[a constant relaxation time in r2SCAN with spin-orbit coupling] rhombohedral GaGeTe (R-3m, #166), temperature: 600, doping: 20: Seebeck coefficient with 10²⁰ electrons per cm³ at 600 K from the bands alone = -158 μV/K, Seebeck coefficient with 10²⁰ holes per cm³ at 600 K from the bands alone = 100 μV/K
[Boltzmann transport at a constant relaxation time (r2SCAN's bands fitted to HSE06's, with spin-orbit coupling)] trigonal LuCuTe2 (P3m1, #156), temperature: 600, bands: hse06, doping: 20: Seebeck coefficient with 10²⁰ electrons per cm³ at 600 K from the bands alone = -303 μV/K, conductivity mass with 10²⁰ electrons per cm³ at 600 K = 0.49 mₑ, complexity factor with 10²⁰ electrons per cm³ at 600 K = 11.0, peak power factor with electrons at 600 K for 10 fs = 78.2 μW/(cm K²), peak power factor with electrons at 600 K for 10 fs along the best axis = 116.5 μW/(cm K²), ratio of the best axis's peak power factor with electrons at 600 K to the worst axis's at that doping = 62.3
[a constant relaxation time in r2SCAN with spin-orbit coupling] LiBeP (P4/nmm), temperature: 600, doping: 20: Seebeck coefficient with 10²⁰ electrons per cm³ at 600 K from the bands alone = -127 μV/K, Seebeck coefficient with 10²⁰ holes per cm³ at 600 K from the bands alone = 254 μV/K
[a constant relaxation time in r2SCAN with spin-orbit coupling] monoclinic Hg5O3 (C2, #5), temperature: 600, doping: 20: Seebeck coefficient with 10²⁰ electrons per cm³ at 600 K from the bands alone = -141 μV/K, Seebeck coefficient with 10²⁰ holes per cm³ at 600 K from the bands alone = 339 μV/K
[a constant relaxation time in r2SCAN with spin-orbit coupling] tetragonal Li3AlP2 (P-4m2, #115), temperature: 600, doping: 20: Seebeck coefficient with 10²⁰ electrons per cm³ at 600 K from the bands alone = -248 μV/K, Seebeck coefficient with 10²⁰ holes per cm³ at 600 K from the bands alone = 332 μV/K
[a constant relaxation time in r2SCAN with spin-orbit coupling] 2H-SnS2, temperature: 600, doping: 20: Seebeck coefficient with 10²⁰ electrons per cm³ at 600 K from the bands alone = -265 μV/K, Seebeck coefficient with 10²⁰ holes per cm³ at 600 K from the bands alone = 379 μV/K
[Boltzmann transport at a constant relaxation time (r2SCAN's bands fitted to HSE06's, with spin-orbit coupling)] Sr2PdH4 (Pnma), temperature: 600, bands: hse06, doping: 20: Seebeck coefficient with 10²⁰ electrons per cm³ at 600 K from the bands alone = -250 μV/K, conductivity mass with 10²⁰ electrons per cm³ at 600 K = 0.81 mₑ, complexity factor with 10²⁰ electrons per cm³ at 600 K = 2.7, peak power factor with electrons at 600 K for 10 fs = 26.4 μW/(cm K²), peak power factor with electrons at 600 K for 10 fs along the best axis = 40.6 μW/(cm K²), ratio of the best axis's peak power factor with electrons at 600 K to the worst axis's at that doping = 6.4
[a constant relaxation time in r2SCAN with spin-orbit coupling] trigonal SrAlSiH (P3m1, #156), temperature: 600, doping: 20: Seebeck coefficient with 10²⁰ electrons per cm³ at 600 K from the bands alone = -224 μV/K, Seebeck coefficient with 10²⁰ holes per cm³ at 600 K from the bands alone = 185 μV/K
[Boltzmann transport at a constant relaxation time (r2SCAN's bands fitted to HSE06's, with spin-orbit coupling)] K3Au3Sb2 (R-3m), temperature: 600, bands: hse06, doping: 20: Seebeck coefficient with 10²⁰ electrons per cm³ at 600 K from the bands alone = -136 μV/K, conductivity mass with 10²⁰ electrons per cm³ at 600 K = 0.28 mₑ, complexity factor with 10²⁰ electrons per cm³ at 600 K = 2.9, peak power factor with electrons at 600 K for 10 fs = 27.1 μW/(cm K²), peak power factor with electrons at 600 K for 10 fs along the best axis = 32.8 μW/(cm K²), ratio of the best axis's peak power factor with electrons at 600 K to the worst axis's at that doping = 2.5
[a constant relaxation time in r2SCAN with spin-orbit coupling] rhombohedral NdZnPO (R-3m, #166), temperature: 600, doping: 20: Seebeck coefficient with 10²⁰ electrons per cm³ at 600 K from the bands alone = -294 μV/K, Seebeck coefficient with 10²⁰ holes per cm³ at 600 K from the bands alone = 209 μV/K
[a constant relaxation time in r2SCAN with spin-orbit coupling] orthorhombic Cu2SiSe3 (Imm2, #44), temperature: 600, doping: 20: Seebeck coefficient with 10²⁰ electrons per cm³ at 600 K from the bands alone = -75 μV/K, Seebeck coefficient with 10²⁰ holes per cm³ at 600 K from the bands alone = 16 μV/K
[Boltzmann transport at a constant relaxation time (r2SCAN's bands fitted to HSE06's, with spin-orbit coupling)] Cs2CaH4 (I4/mmm), temperature: 600, bands: hse06, doping: 20: Seebeck coefficient with 10²⁰ electrons per cm³ at 600 K from the bands alone = -250 μV/K, conductivity mass with 10²⁰ electrons per cm³ at 600 K = 0.71 mₑ, complexity factor with 10²⁰ electrons per cm³ at 600 K = 3.3, peak power factor with electrons at 600 K for 10 fs = 29.3 μW/(cm K²), peak power factor with electrons at 600 K for 10 fs along the best axis = 43.8 μW/(cm K²), ratio of the best axis's peak power factor with electrons at 600 K to the worst axis's at that doping = 90.4
[Boltzmann transport at a constant relaxation time (r2SCAN's bands fitted to HSE06's, with spin-orbit coupling)] orthorhombic YTeCl (Pmmn, #59), temperature: 600, bands: hse06, doping: 20: Seebeck coefficient with 10²⁰ electrons per cm³ at 600 K from the bands alone = -275 μV/K, conductivity mass with 10²⁰ electrons per cm³ at 600 K = 1.08 mₑ, complexity factor with 10²⁰ electrons per cm³ at 600 K = 2.4, peak power factor with electrons at 600 K for 10 fs = 30.0 μW/(cm K²), peak power factor with electrons at 600 K for 10 fs along the best axis = 65.2 μW/(cm K²), ratio of the best axis's peak power factor with electrons at 600 K to the worst axis's at that doping = 72.3
[Boltzmann transport at a constant relaxation time (r2SCAN's bands fitted to HSE06's, with spin-orbit coupling)] hexagonal Li4SrBi2 (P6_3/mmc, #194), temperature: 600, bands: hse06, doping: 20: Seebeck coefficient with 10²⁰ electrons per cm³ at 600 K from the bands alone = -257 μV/K, conductivity mass with 10²⁰ electrons per cm³ at 600 K = 0.63 mₑ, complexity factor with 10²⁰ electrons per cm³ at 600 K = 4.4, peak power factor with electrons at 600 K for 10 fs = 36.2 μW/(cm K²), peak power factor with electrons at 600 K for 10 fs along the best axis = 62.3 μW/(cm K²), ratio of the best axis's peak power factor with electrons at 600 K to the worst axis's at that doping = 2.7
[Boltzmann transport at a constant relaxation time (r2SCAN's bands fitted to HSE06's, with spin-orbit coupling)] hexagonal NaH (P6_3/mmc, #194), temperature: 600, bands: hse06, doping: 20: Seebeck coefficient with 10²⁰ electrons per cm³ at 600 K from the bands alone = -218 μV/K, conductivity mass with 10²⁰ electrons per cm³ at 600 K = 0.77 mₑ, complexity factor with 10²⁰ electrons per cm³ at 600 K = 2.0, peak power factor with electrons at 600 K for 10 fs = 21.9 μW/(cm K²), peak power factor with electrons at 600 K for 10 fs along the best axis = 25.4 μW/(cm K²), ratio of the best axis's peak power factor with electrons at 600 K to the worst axis's at that doping = 1.7
[Boltzmann transport at a constant relaxation time (r2SCAN's bands fitted to HSE06's, with spin-orbit coupling)] hexagonal NaNbTe2 (P6_3/mmc, #194), temperature: 600, bands: hse06, doping: 20: Seebeck coefficient with 10²⁰ electrons per cm³ at 600 K from the bands alone = -269 μV/K, conductivity mass with 10²⁰ electrons per cm³ at 600 K = 0.60 mₑ, complexity factor with 10²⁰ electrons per cm³ at 600 K = 5.4, peak power factor with electrons at 600 K for 10 fs = 46.5 μW/(cm K²), peak power factor with electrons at 600 K for 10 fs along the best axis = 55.9 μW/(cm K²), ratio of the best axis's peak power factor with electrons at 600 K to the worst axis's at that doping = 1.4
[Boltzmann transport at a constant relaxation time (r2SCAN's bands fitted to HSE06's, with spin-orbit coupling)] hexagonal LiH (P6_3/mmc, #194), temperature: 600, bands: hse06, doping: 20: Seebeck coefficient with 10²⁰ electrons per cm³ at 600 K from the bands alone = -162 μV/K, conductivity mass with 10²⁰ electrons per cm³ at 600 K = 0.43 mₑ, complexity factor with 10²⁰ electrons per cm³ at 600 K = 2.3, peak power factor with electrons at 600 K for 10 fs = 17.8 μW/(cm K²), peak power factor with electrons at 600 K for 10 fs along the best axis = 22.7 μW/(cm K²), ratio of the best axis's peak power factor with electrons at 600 K to the worst axis's at that doping = 2.9
[Boltzmann transport at a constant relaxation time (r2SCAN's bands fitted to HSE06's, with spin-orbit coupling)] trigonal YCuTe2 (P3m1, #156), temperature: 600, bands: hse06, doping: 20: Seebeck coefficient with 10²⁰ electrons per cm³ at 600 K from the bands alone = -286 μV/K, conductivity mass with 10²⁰ electrons per cm³ at 600 K = 0.58 mₑ, complexity factor with 10²⁰ electrons per cm³ at 600 K = 7.0, peak power factor with electrons at 600 K for 10 fs = 65.4 μW/(cm K²), peak power factor with electrons at 600 K for 10 fs along the best axis = 97.6 μW/(cm K²), ratio of the best axis's peak power factor with electrons at 600 K to the worst axis's at that doping = 34.7